DFT results

Within r²SCAN+rVV10, Pca2₁ HfO$_2$ with 6.25% Y on cation sites, compensated by vacancies on 1.56% of O sites (zero external stress, one Hf$_{30}$Y$_2$O$_{63}$ SQS supercell, one domain, index 1 for the long axis and 3 for the polar axis, pointing along P relative to fluorite) (remark: not checked against measurements) is found to have an elastic constant C$_{44}$ of 92 GPa, an elastic constant C$_{55}$ of 87 GPa and an elastic constant C$_{66}$ of 125 GPa. Within r2SCAN, Pca2₁ ZrO$_2$ with 3.12% Ba on cation sites, compensated by vacancies on 1.56% of O sites (film orientation (111), biaxial strain -1%, alloy model: one Zr$_{31}$BaO$_{63}$ SQS, domain state: single, tensor axes: 1 = long axis, 3 = P direction from the fluorite reference) (remark: not checked against measurements) is found to have an elastic constant C$_{44}$ of 85 GPa, an elastic constant C$_{55}$ of 83 GPa and an elastic constant C$_{66}$ of 114 GPa. Within LDA, polar orthorhombic (Pca21) ZrO2 with Y on 6.25% of the cation sites and compensating vacancies on 1.56% of the O sites ((001) film at +3% biaxial strain, one quasi-random Zr30Y2O63 cell, single domain, axis 1 the long one and 3 along the polarization as counted from fluorite) (remark: not checked against measurements) is found to have an elastic constant C$_{44}$ of 75 GPa, an elastic constant C$_{55}$ of 58 GPa and an elastic constant C$_{66}$ of 86 GPa. Within LDA, orthorhombic Pca2_1 ZrO$_2$ with Al and Ti on 12.5% and 6.25% of the cation sites and compensating V_O on 3.12% of the O sites (zero external stress, one Zr$_{26}$Al$_4$Ti$_2$O$_{62}$ SQS supercell, one domain, index 1 for the long axis and 3 for the polar axis, pointing along P relative to fluorite) (remark: not checked against measurements) is found to have an elastic constant C$_{44}$ of 67 GPa, an elastic constant C$_{55}$ of 54 GPa and an elastic constant C$_{66}$ of 78 GPa. Pca2₁ Hf$_{0.5}$Zr$_{0.5}$O$_2$ with 6.25% Sm on cation sites, compensated by vacancies on 1.56% of O sites (zero external stress, one Hf$_{15}$Zr$_{15}$Sm$_2$O$_{63}$ SQS supercell, one domain, index 1 for the long axis and 3 for the polar axis, pointing along P relative to fluorite) was studied in r²SCAN+rVV10 (remark: not checked against measurements), where its elastic constant C$_{44}$ equals 87 GPa, its elastic constant C$_{55}$ equals 82 GPa and its elastic constant C$_{66}$ equals 116 GPa. Pca2₁ Hf$_{0.5}$Zr$_{0.5}$O$_2$ with 3.12% Mg on cation sites, compensated by vacancies on 1.56% of O sites (film orientation (111), biaxial strain +3%, alloy model: one Zr$_{16}$Hf$_{15}$MgO$_{63}$ SQS, domain state: single, tensor axes: 1 = long axis, 3 = P direction from the fluorite reference) was studied in r2SCAN (remark: not checked against measurements), where its elastic constant C$_{44}$ equals 67 GPa, its elastic constant C$_{55}$ equals 26 GPa and its elastic constant C$_{66}$ equals 78 GPa. polar orthorhombic (Pca21) HfO2 with Ti on 25% of the cation sites (stress-free, one quasi-random Hf24Ti8O64 cell, single domain, axis 1 the long one and 3 along the polarization as counted from fluorite) was studied in LDA (remark: not checked against measurements), where its elastic constant C$_{44}$ equals 87 GPa, its elastic constant C$_{55}$ equals 88 GPa and its elastic constant C$_{66}$ equals 134 GPa. Pca2₁ Hf$_{0.5}$Zr$_{0.5}$O$_2$ with 6.25% La on cation sites, compensated by vacancies on 1.56% of O sites (film orientation (001), biaxial strain +3%, alloy model: one Hf$_{15}$Zr$_{15}$La$_2$O$_{63}$ SQS, domain state: single, tensor axes: 1 = long axis, 3 = P direction from the fluorite reference) was studied in LDA (remark: not checked against measurements), where its elastic constant C$_{44}$ equals 78 GPa, its elastic constant C$_{55}$ equals 56 GPa and its elastic constant C$_{66}$ equals 86 GPa.